First-principles data

Task: estimate the r2SCAN+SOC result for Nb at the Hf position (Nb$_{Hf}$) in Hf$_{2}$InN [P6$_{3}$/mmc] (1/16 substitution).
Answer: near-Fermi-level density of states (DOS, window half-width ≈ 0.4 eV) 0.337 states/eV per atom

Q: What does DFT (r2SCAN) give for CoNi$_{2}$Pt$_{12}$ [I4/m]?
A: The total magnetic moment per atom is 0.58 μ_B/atom.